Simulation summary

1. WMnPt4 (P4/mmm): r²SCAN Mn-site μ_spin magnitude (incl. SOC) 3.93 Bohr magnetons